Formula  Case  Functional  Remark  Nuclear quadrupole coupling constant C_Q of ⁶⁷Zn [MHz]
InGaZnO4 (amorphous, quench rate = 270 K/ps)  Zn atom (bonded to 4 O; 2.46 Å from the defect) at interstitial H (charge -1; as a hydroxyl; nearest metals Zn at 2.5 Å, In at 2.7 Å, Ga at 2.9 Å, In at 3.0 Å and In at 3.0 Å)  LAK on r²SCAN geometries  such values missed their lab check; a learned potential made the glass; it may ionize in a larger cell; metals trap two of the electrons, and in HSE06 such forms are almost never as stable as charge +1  -20.4